DFT results

Task: estimate the CCSD(T)//ωB97X-D3(BJ) result for the gas-phase ion-pair formation e⁻ + ZrH2F2 → ZrHF2⁺ + H⁻ + e⁻ (remark: not checked against measurements).
Answer: 0 K thermochemical limit for the reaction 10.15 eV

Q: What does RPBE on rescaled rev-vdW-DF2 geometries give for Mo in place of one N atom 4.3 Å below the TiN(100) surface (Mo relaxes off the site) (remark: the same calculation in rev-vdW-DF2 missed its lab check on pure metals)?
A: The substitution energy (Mo taken from solid Mo, N returned to gaseous NH3 minus 3/2 H2) is 9.02 eV.

Task: estimate the LAK with a full core hole on r²SCAN geometries result for an O atom (of a hydroxyl; neighbours In at 2.08 Å (which has 6 O), In at 2.18 Å (5 O), Zn at 2.27 Å (5 O); H at 1.010 Å; 1.01 Å from the defect) at interstitial H (charge +1; as a hydroxyl; nearest metals Zn at 2.5 Å, Zn at 2.5 Å, In at 2.5 Å, Ga at 2.8 Å and Ga at 2.8 Å) in amorphous In-Ga-Zn oxide (In:Ga:Zn = 4:2:3) (1 eV broadening, energy scale calibrated to ZnO's measured peak) (remark: not checked against measurements; a learned potential made the glass).
Answer: O K-edge absorption cross section at the 1st of 3 peaks 0.54 Mb, peak absorption cross section at the oxygen K edge (2nd peak out of 3) 0.70 Mb and O K-edge XAS peak height (absolute cross section, 3rd of 3 peaks) 1.11 Mb

Task: estimate the r2SCAN result for O-site Te (Te_{O}) in monoclinic ZrO₂ (space group P2₁/c) (at the O site with 3 Zr neighbors (average distance 2.09 Å), spin moment 0 μB in the 0 charge state and 1 μB in the -1 charge state) (remark: the host also self-traps holes; such energies were too low in their lab check).
Answer: Eem for hole capture at q = -1 (vertical, if radiative) 3.42 eV

Q: What does r2SCAN give for interstitial O in amorphous InGaZnO4 of low density (5.53 g/cm³) (charge -2, as an oxide ion, with O bonded to Ga at 1.80 Å, Zn at 2.07 Å, In at 2.13 Å) (remark: a learned potential made the glass)?
A: The highest harmonic frequency from a partial Hessian of the defect atoms only is 648 cm⁻¹ and the net Bader charge of that oxygen atom is -1.28 e.

Task: estimate the LAK result for La-substituted Si site in an a-SiO₂ stack with Mo(110) electrodes on both sides and 1.8 more O per square nanometre (3.9 angstrom from the electrode's outer atomic plane at interface no. 1, inside non-crystalline SiO₂, bonding partners 4 O, 8.9×10¹³ per square centimetre) (remark: one site in one model; the defect moves or rebonds away from this site; includes a wider rearrangement of the stack; only its sign was checked against measurements).
Answer: shift in electron barrier height (positive if the EWF increases) 0.52 eV

Q: What does r²SCAN+rVV10 give for one NO molecule in Si₃₀C₁₀O₅₅H₃₀ supercell representing OSG (SiCOH) with 1 terminal methyl per 3 Si (guest in the most stable position of one cell, its centre 2.65 Å from the nearest atom of the empty glass, nearest guest–host pair O–H at 2.68 Å) (remark: not checked against measurements; the glass is a bond-switching model; the search can miss sites where the gas takes an electron or reacts)?
A: The incorporation energy E_inc (free-gas reference, negative means bound) is -0.31 eV and the change in zero-point energy on dissolution is 0.02 eV.

Q: What does RPBE//rev-vdW-DF2 give for BH₂OC(CH₃)(CHC(CH₃)(O)) adsorbed on the Pt(111) surface (remark: the same calculation in rev-vdW-DF2 missed its lab check)?
A: The adsorption energy (negative values indicate binding) is 1.45 eV and the formation energy referenced to gas-phase BH₃, H₂O, CH₄ and H₂ is 6.09 eV.

Task: estimate the HSE06 on r²SCAN geometries result for bulk InP (F-43m) in which 3.7% of the indium sites are occupied by tin (impurity density 7.3×10²⁰ cm⁻³) (neutral dopants in a periodic supercell, lattice constants fixed at the undoped r2SCAN+rVV10 values, without SOC) (remark: this method missed its lab check; the sampled k-points may miss some valleys).
Answer: optical effective mass of the conduction electrons 0.273 m_0 and ħω_p 1.92 eV

Q: What does r2SCAN give for Ru segregated to the coincidence interface between Mo(110) and TiN(001) (area per solute 0.84 nm², supercell with 12:10 surface cells, rotation angle 26.2°, in-plane strains in TiN of -1.9% and -4.1%) (remark: this method missed its lab check; an idealized interface, with no sites tried inside the TiN; the fracture surfaces are metastable)?
A: The change in ideal work of separation per segregant atom, Rice-Wang thermodynamic model, segregant on the TiN fracture surface (negative if embrittling) is 3.39 eV and the ΔW_sep/A, solute on the TiN fracture surface is 0.64 J/m².

Q: What does B2GP-PLYP-D3(BJ)//ωB97X-D3(BJ) give for the gas-phase EI fragmentation of SnH₂(NH₃) giving [SnH₂]⁺ (a loose complex of fragments) + NH₃ + 2e⁻ (remark: not checked against measurements)?
A: The 0 K thermochemical limit for the reaction is 8.43 eV.

Q: What does harmonic transition-state theory on rev-vdW-DF2 give for the surface reaction CH₃CO_ads → CH₃_ads + CO_ads over Co(0001) (remark: this method missed its lab check on barriers)?
A: The log10 of the rate constant of the forward reaction in s⁻¹ at 200 °C is 5.0, the log10 of the rate constant of the forward reaction in s⁻¹ at 300 °C is 6.5, the log10 of the rate constant of the forward reaction in s⁻¹ at 400 °C is 7.6 and the common logarithm of the rate constant of the back reaction in s⁻¹ per site, at 300 °C and unit coverages is 0.0.